Calculated properties

crystal & case & functional & remark & vertical electron detachment energy of the weakly bound anionic fragment complex [eV] \\
\hline
gaseous InH3(NHMe2) & name: (dimethylamine)trihydridoindium & CCSD(T)//ωB97X-D3(BJ) & not checked against measurements; the ion is at best metastable & 1.43 \\